Computed values

a-In-Zn-O (cation ratio In:Zn = 1:1), In atom (neighbours O at 2.10, 2.11, 2.12, 2.15 and 2.17 Å; nearest metal Zn at 3.09 Å; 2.48 Å from the defect) at an O vacancy (charge +2; the missing O was bonded to 3 In and 1 Zn; nearest metals In at 2.0 Å, Zn at 2.2 Å, In at 2.4 Å, In at 2.5 Å and In at 3.5 Å); LAK ΔSCF on r2SCAN geometries (remark: not checked against measurements; a learned potential made the glass; without the cell's charged background, about 0.2 eV higher per unit of positive charge); indium 3d core-level binding energy minus its mean value in the film without defects 0.45 eV
a-InGaZnO$_4$ model prepared by cooling at 3 K/ps, nearest metal to an H on metal at interstitial H (charge -1); HSE06 ΔSCF on r2SCAN geometries (remark: not checked against measurements; a learned potential made the glass; without the cell's charged background, about 0.2 eV higher per unit of positive charge; most sites include a lasting rearrangement of the glass; most sites probably have a lower form); mean In 3d core-level binding-energy shift over 8 In sites (relative to the In mean in the defect-free film) -0.13 eV; lowest In 3d chemical shift from the mean indium binding energy in the defect-free film (8 sites where the atom is indium) -0.37 eV; highest In 3d core-level shift among 8 In sites, relative to the mean In 3d binding energy of the defect-free film 0.57 eV; In 3d XPS binding energy shift from the indium average of the defect-free film, mean of the 3 sites coordinated to 4 O and 1 H -0.23 eV; In 3d XPS binding energy shift from the indium average of the defect-free film, mean of the 4 sites coordinated to 5 O and 1 H -0.24 eV
amorphous HfO2 on amorphous In2O3, In atom (bonded to 4 O at 2.04 to 2.12 Å and 1 F at 2.21 Å; bonded to the added F; 0.7 Å into the amorphous HfO2 from the interface) at an O vacancy with added F (charge +1; 2.3 Å into the amorphous HfO2 from the interface) in a stack; HSE06 ΔSCF (remark: atoms' shifts narrowly missed their lab check; one small model of the interface); In 3d binding energy shift with respect to the same atom without the defect 0.52 eV
amorphous oxide with a metal composition of In:Ga:Zn = 3:2:1, In atom (neighbours O at 2.10, 2.15, 2.15, 2.17, 2.36 and 2.36 Å; nearest metal Ga at 3.00 Å), defect-free, quenched sample 8; HSE06 ΔSCF on r2SCAN geometries (remark: not checked against measurements; a learned potential made the glass); indium 3d core-level binding energy minus its mean value in the film without defects 0.12 eV